At the RPBE//r2SCAN+rVV10 level, the etch step (*Ge)(*Si)(*SiH)SiF + HF(g) → (*Si)(*SiH)SiF2 + *GeH (HF breaking the Si-Ge back bond; Ge in place of one of the site's Si neighbours) on Si(100)-(2×1), with one H on each dimer atom (1.18 nm² cell) (remark: r2SCAN+rVV10 missed its lab check on barriers) shows an activation barrier (from the adsorbed state) of 1.53 eV, a transition-state energy (relative to the separated reactants) of 1.46 eV and a reverse barrier of 1.65 eV.
According to ωB97M-V//r2SCAN+rVV10, the reaction O-H* + Hf(MeCp)2Me2 → O-Hf(MeCp)2Me* + CH4 (Hf(MeCp)2Me2 = dimethylbis(methylcyclopentadienyl)hafnium) on SiOCH, modeled as methylated amorphous SiO2 with 2.8 Si-CH3 and 1.4 OH per nm² (1.45 nm² periodic slab model) (remark: r2SCAN+rVV10 missed its lab check on barriers; one patch of a glass that a learned potential made; the slab may have a lower form) has an activation barrier (from the adsorbed state) of 0.49 eV and a transition-state energy (relative to the separated reactants) of -0.40 eV.